DFT results

DFT-PBE gives hafnium zirconium titanium oxide (HfZrTi<sub>2</sub>O<sub>8</sub>) (space group #21) a mass density of 5.228 g/cm^3, a mean nearest-neighbour (NN) spacing of 1.999 Å, a length of lattice vector a of 5.544 Å, a cell length b of 10.20 Å, a unit cell dimension c of 5.544 Å and a Hf–neighbour distance averaged over the 6 closest atoms of 2.082 Å. DFT-PBE gives iridium ruthenium oxide (IrRuO<sub>4</sub>) (space group #65) a mass density of 9.153 g/cm^3, a mean nearest-neighbour (NN) spacing of 1.969 Å, a length of lattice vector a of 6.403 Å, a cell length b of 6.407 Å, a unit cell dimension c of 3.160 Å and a Ru–neighbour distance averaged over the 6 closest atoms of 1.985 Å.